| compound | space group | system | method | remark | surface energy [J m⁻²] | experimental value |
|---|---|---|---|---|---|---|
| polar orthorhombic ZrO2 | - | (1 0 0) facet, 10.6 Å thick layer | DFT-PBE | - | 1.09 | ZrO2 (monoclinic, P21/c): mean surface energy 3.4 J/m² (surface enthalpy, anhydrous surface, averaged over facets, calorimetry on nanoparticles) |
| NiCuZn2 | No. 47 | (1 1 0) facet, 8.4 Å thick layer | DFT-r2SCAN | doubtful: it includes the strain energy of another functional's geometry | 1.39 | - |
| beta-tin-type InSb | - | (1 0 0) facet, 8.7 Å thick layer | DFT-PBEsol | - | 0.45 | - |
| ordered Cd0.5Zn0.5Se0.25Te0.75 | No. 160 | (11-20) facet, 11.1 Å thick layer | SevenNet-l3i5 (machine-learned potential) | - | 0.20 | - |